We ran r2SCAN+D3(BJ)-ATM on Rb4K2OTe2 in I4/mmm, #139 and found that its reciprocal of the direction-averaged inverse hole effective mass is 0.728 m₀, its Γ-point frequency of the computational cell's topmost phonon branch is 326.0 1/cm and its energy of mixing ΔE_mix (reference states: Rb6OTe2 and K6OTe2, both in space group Fm-3m) is 3.485 meV atom⁻¹. When KLaTi2O6 in C2/m is calculated with LMBJ, the reciprocal of the direction-averaged inverse hole effective mass is 1.918 m₀. We ran PBEsol on NaBe4P3 in R-3m, #166 and found that its reciprocal of the direction-averaged inverse hole effective mass is 0.430 m₀, its G_Hill is 51.25 GPa, its polycrystalline Young's modulus (Hill) is 123.8 GPa, its elastic tensor component C11 is 183.6 GPa and its elastic tensor component C12 is 43.15 GPa. We ran r2SCAN on Al4AsSb3 in P3m1 and found that its reciprocal of the direction-averaged inverse hole effective mass is 0.253 m₀.